Calculated properties

Fe4CoSn2 in R-3m, at 12 GPa / SCAN+rVV10 / magnetization M: 1.60 Bohr magnetons per atom